formula, space group, method, a [angstrom], lattice parameter b [angstrom], c-axis lattice parameter [angstrom]
Ga₄AsPSb₂, "Pm, No. 6", r2SCAN, 6.793, 4.116, 7.137